Calculated properties

SOGGA11 predicts that Hf substituting for Y (6-fold site) in MgY2O4 in Imma (1 in 8) (remark: doubtful) has a net spin moment of the cell of 0.000 μB and a largest spin moment on one atom of 0.000 μB.
SOGGA gives a neutral H interstitial in CaF2 in P-62m (27-atom cell) a net spin moment of the cell of 1 μB and a largest spin moment on one atom of 0.275 μB.
PBEsol gives monoclinic Br2Cl4Tl2Zr in C2/m a formation energy of -1.46 eV per atom.
HSE06+D3(BJ) gives Hg substituting for Sb in paraelectric SbSI in Pnma (1 in 8) (remark: doubtful: the run may have ended in a false, metastable or unconverged electronic or spin state) a calculated widest gap near the Fermi level of 1.739 eV and a calculated gap between filled and empty levels of 0.000 eV. When undoped SbSI (paraelectric, Pnma) is measured, the optical gap is 1.95 eV (300 K, optical absorption edge).
HISS+SOC predicts that the (11-20) facet of trigonal Al2Cu2Pt in P3m1 (4.1 Å film) (remark: doubtful: it includes the strain energy of another functional's geometry) has a surface energy of 1.44 J/m².
r2SCAN+SOC predicts that the (0 1 0) facet of monoclinic Mo4V in C2/m (6.6 Å film) has a density of states within about 0.2 eV of the Fermi level of 1.032 states/eV per atom.
HSE06 predicts that neutral Hf_i in monoclinic GeHfO8Sn2 in Cm (36-atom cell) has a largest shift of a host atom of 3.296 Å.
PBEsol predicts that tetragonal Ag2AuSn in P4/mmm has a density of states within about 0.4 eV of the Fermi level of 0.307 states/eV per atom.
r²SCAN predicts that neutral V_Ga (site 3 of 3) in triclinic ordered Ga0.75Al0.25P in P-1 (32-atom cell) (remark: doubtful: the moment doesn't fit the electron count, so bands are partly filled on this k-mesh) has a net spin moment of the cell of 0.556 μB and a largest spin moment on one atom of 0.100 μB.
PET-OMat-S (machine-learned potential) predicts that orthorhombic AlCHfZr2 in Cmc21 has a volume of 17.9 Å³ per atom.
r2SCAN+SOC predicts that the (0 1 0) facet of orthorhombic CY3 in Immm (7.4 Å film) has a density of states within about 0.2 eV of the Fermi level of 0.785 states/eV per atom.
r²SCAN gives the (1 1 0) facet of tetragonal Al3Sc5 in P4/mmm (6.6 Å film) a mean distance to the nearest neighbour of 2.925 Å, a distance between the film's outermost nuclei of 4.596 Å and a shortest distance between two atoms of 2.890 Å.
HSE06 predicts that tetragonal iron disilicide in P4/mmm has a density of states within about 0.2 eV of the Fermi level of 0.328 states/eV per atom and a mean Fermi velocity of 2.987 10⁵ m/s.
r2SCAN+rVV10 predicts that neutral As_P (site 1 of 3) in monoclinic ordered NbAs0.25P0.75 in Pc (32-atom cell, from the pure elements) has a formation energy of 0.69 eV.
PET-OMat-S (machine-learned potential) gives a 2D sheet of trigonal PtSeTe in P-3m1 (1 layer) (remark: doubtful: it includes the strain energy of another functional's geometry) a formation energy of -0.37 eV per atom.
r2SCAN+D3(BJ)-ATM predicts that trigonal AlPSSi in P3m1 has a formation energy of -0.62 eV per atom.